monoclinic Y5Ru2O12 [C2/m, No. 12], ion: Cu, by: interstitial, directions: 1 by a search for hops corrected in HSE06 (with a learned potential, which alone relaxed some or all structures) -> HSE06 migration barrier of interstitial Cu along the lowest-energy path 2.10 eV
monoclinic NaGeSiN3 [Cc, No. 9] by r2SCAN+rVV10 -> bulk elastic modulus 177 GPa
rhombohedral CaHfO3 (calcium hafnate) [R-3, No. 148] by r2SCAN+U, scaled to measurement -> Mn²⁺ luminescence energy from r2SCAN+U 2.18 eV
monoclinic RbKAl2Ta2O6F6 [Cm, No. 8] by HSE06 -> computed energy band gap 6.04 eV